Simulation summary

Zn₃InAlTe₆ [R3, no. 146]
functional: evGW0@PBEsol
theoretical minimum vertical band gap: 2.099 eV

C₁₂H₈AgN₅O₃ [C2, no. 5], under 4.5 GPa pressure
functional: DFT-LDA
theoretical minimum vertical band gap: 1.189 eV